The (010) face of Ca1 Cu1 In2 (space group Cmcm) (10.6 Å thick) was studied in PBEsol, where its calculated band gap E_g equals 0.00 eV.
Within HSE06, a neutral Ru-on-Sc antisite defect (site 3 of 3) in Ru6 Sc5 Ti1 (space group Cmmm) (36-atom simulation cell, with respect to the elemental phases) (remark: doubtful: it includes the strain energy of another functional's geometry) is found to have a ΔE_f of 1.63 eV.
Within r2SCAN, Rb4SeTe (space group R-3m) is found to have a mean atomic volume of 47.8 Å³/atom.
Al3 Ga1 In1 Sb5 (space group Imm2) was studied in mBEEF, where its electron effective mass m* equals 0.08 m₀.
Within HSE06+D3, a 2D form of H1 Te2 V1 (space group R3m) (3 layers thick) is found to have a calculated band gap E_g of 1.35 eV.
A sheet of ScSb5Se3Te6 (space group Cm) (2 layers) was studied in r2SCAN+D3(BJ), where its cleavage energy E_cl equals 0.32 J m-2.
The (110) face of Ge1 O4 V1 (space group I4₁md) (8.9 Å thick) was studied in mBEEF, where its ionization energy equals 6.47 eV.
The (110) face of In1 Ru1 Zr1 (space group Cmcm) (8.1 Å thick) was studied in r2SCAN, where its electron work function equals 3.32 eV.
A Cd atom occupying a Zn lattice site in defect chalcopyrite zinc selenogallate (1 out of 5) was studied in DD-RSH-CAM, where its calculated widest band gap in the vicinity of the Fermi level equals 2.836 eV and its calculated HOMO-LUMO gap equals 2.836 eV. Experiment gives undoped ZnGa2Se4 (defect chalcopyrite, I-4) a band gap of 2.2 eV (298 K, approximate).
A neutral Te monovacancy (site 3 of 4) in Cd4 Se1 Te4 Zn1 (space group Cm) (30-atom simulation cell, with respect to the elemental phases) was studied in HSE06 (remark: doubtful: it includes the strain energy of another functional's geometry), where its ΔE_f equals 2.66 eV.
SnGeHf2Br12 (space group C2/m) was studied in rev-vdW-DF2 (remark: doubtful), where its directional harmonic mean hole mass ⟨1/m_h*⟩⁻¹ equals 0.508 m₀.
Within r2SCAN, a Ta atom occupying an Ir lattice site in D019 WIr₃ (1 out of 18) is found to have a lattice constant a of 5.522 Å, a cell parameter along the c axis of 4.415 Å, an average distance from the dopant site to its 12 nearest neighbors of 2.754 Å and a lattice volume change on a per-atom basis of 1.033 %.